Simulation summary

According to r²SCAN, Co2ZnGa [I4/mmm] has a ΔHf of -0.07 eV atom⁻¹.
At the r²SCAN level, ZnPt2O3 [I-4m2] shows a ΔHf of -0.79 eV atom⁻¹.